formula, space group, case, functional, remark, net spin moment of the cell [μB], largest spin moment on one atom [μB]
rhombohedral GaAlO3, R-3, "substitutional mercury impurity at the gallium site, 1 out of 8", r²SCAN, -, 1, 0.188
15R-zinc sulfide, R3m, "substitutional phosphorus impurity at the sulfur site (site 4 of 5), 1 out of 20", PBE, "doubtful: the moment doesn't fit the electron count, so bands are partly filled on this k-mesh", 0.556, 0.129
trigonal Ga4Te3Se, P3m1, "neutral antisite selenium on the gallium sublattice (site 4 of 4), +2.25% biaxial strain in the (0001) plane, 32-atom supercell", PBE+D3(BJ), "doubtful: the moment doesn't fit the electron count, so bands are partly filled on this k-mesh", 0.890, 0.213
TiO2-II, Pbcn, "Ga substituting for Ti, 25% Ga", MS2, -, 1, 0.284
monoclinic GeSi2N4, P21/m, "neutral nitrogen vacancy defect (site 1 of 4), 28 atoms per supercell", PBEsol, "doubtful: the moment doesn't fit the electron count, so bands are partly filled on this k-mesh", 0.874, 0.203
Ga2AlN3, P3m1, "C substituting for N (next to 3 Al and 1 Ga), 1 in 12", r²SCAN, -, 0.956, 0.178
Ba2ZrTiO6, Fm-3m, "N substituting for O, 8.33% N", PBEsol, -, 1, 0.800
rhombohedral GeSi3, R3m, "neutral silicon vacancy defect (next to 3 Ge and 1 Si), +1% biaxial strain in the (0001) plane (cubic {111}), 52-atom supercell", PBEsol, doubtful, 0.234, 0.016